Calculated properties

Formula; Symmetry; Case; experimental value; Method; Remark; Result
zinc blende aluminium arsenide; F-43m, No. 216; Li incorporated on the Al sublattice, 1-in-16 replacement; undoped AlAs (F-43m): band gap = 2.16 eV (298 K); HSE06; -; "theoretical width of the largest electronic gap close to EF 1.895 eV; theoretical highest occupied to lowest unoccupied eigenvalue gap 0.000 eV"
magnesium zinc selenide (MgZn3Se4); I-42m, No. 121; Cd incorporated on the Zn sublattice (site 1 of 2), 1-in-12 replacement; -; r²SCAN+D3(BJ); -; "theoretical width of the largest electronic gap close to EF 2.170 eV; theoretical highest occupied to lowest unoccupied eigenvalue gap 2.170 eV"
silicon dioxide; P1, No. 1; -; SiO2 (amorphous, fused silica): band gap = 8.9 eV; PBEsol+D3(BJ); -; "theoretical width of the largest electronic gap close to EF 5.760 eV; theoretical highest occupied to lowest unoccupied eigenvalue gap 5.760 eV"
GeSi2; Amm2, No. 38; Ga incorporated on the Ge sublattice (next to 1 Ge and 3 Si), 1-in-12 replacement; -; HSE06; -; "theoretical width of the largest electronic gap close to EF 0.389 eV; theoretical highest occupied to lowest unoccupied eigenvalue gap 0.000 eV"
In5Ga2P6As; R3m, No. 160; -; -; r²SCAN; -; "theoretical width of the largest electronic gap close to EF 0.545 eV; theoretical highest occupied to lowest unoccupied eigenvalue gap 0.545 eV"
α-P3N5; C2/c; As substituting for P (site 2 of 2), 16.7% As; P3N5 (amorphous): optical gap = 5.1 eV (film, approximate value); HSE06; -; "theoretical width of the largest electronic gap close to EF 5.127 eV; theoretical highest occupied to lowest unoccupied eigenvalue gap 5.127 eV"
mercury zinc sulfide (HgZn3S4); Pmn2_1, No. 31; B incorporated on the Zn sublattice (site 1 of 2), 16.7% B substitution; -; HSE06; -; "theoretical width of the largest electronic gap close to EF 1.659 eV; theoretical highest occupied to lowest unoccupied eigenvalue gap 0.000 eV"
TlMo2O2Cl7; Pmmn, No. 59; -; -; rev-vdW-DF2; doubtful; theoretical width of the largest electronic gap close to EF 1.165 eV
wurtzite-stannite copper cadmium germanium selenide; -; Br incorporated on the Se sublattice (site 3 of 3), 1-in-16 replacement; undoped Cu2CdGeSe4 (orthorhombic, Pmn21): band gap = 1.2 eV; PBE0; doubtful; theoretical width of the largest electronic gap close to EF 0.919 eV
calcium manganese fluoride (CaMnF5); C2/c, No. 15; Sn incorporated on the Mn sublattice, 1-in-4 replacement; -; vdW-DF2; "not the ground state; doubtful"; theoretical width of the largest electronic gap close to EF 0.614 eV
GeSiCSn; I2_12_12_1, No. 24; neutral antisite Ge on the Sn sublattice, 32-atom simulation cell; -; LC-ωPBE; -; "theoretical width of the largest electronic gap close to EF 5.388 eV; theoretical highest occupied to lowest unoccupied eigenvalue gap 5.388 eV"
mercury zinc telluride (HgZn6Te7); P1, No. 1; -; -; HSE06; -; "theoretical width of the largest electronic gap close to EF 1.752 eV; theoretical highest occupied to lowest unoccupied eigenvalue gap 1.752 eV"